Simulation summary

CuGePSe (R3m) | r2SCAN+rVV10 | magnetic moment per atom 0.00 Bohr magnetons per atom
tetradymite (Bi<sub>2</sub>Te<sub>2</sub>S) (R-3m, No. 166) | r2SCAN+D4 | magnetic moment per atom 0.00 Bohr magnetons per atom
Li1 Ni1 Sb1 (F-43m, No. 216) | r²SCAN | magnetic moment per atom 0.00 Bohr magnetons per atom
Mn1 Nd1 O4 (I4<sub>1</sub>/amd, No. 141) | r2SCAN+U (remark: 4f moments left out) | magnetic moment per atom 0.00 Bohr magnetons per atom
ordered In<sub>0.125</sub>Ga<sub>1.875</sub>GeS (C2, No. 5) | r2SCANh | magnetic moment per atom 0.00 Bohr magnetons per atom
Eu2 Pr1 (I4/mmm, No. 139) | r²SCAN (remark: 4f moments left out) | magnetic moment per atom 0.00 Bohr magnetons per atom
B1 Co3 Fe1 Y1 (P6/mmm, No. 191) | r²SCAN | magnetic moment per atom 0.00 Bohr magnetons per atom; vs lab value: saturation moment per atom = 0.717 μB
Cd1 Cu7 In8 Te16 (I-4, No. 82) | HSEsol | magnetic moment per atom 0.00 Bohr magnetons per atom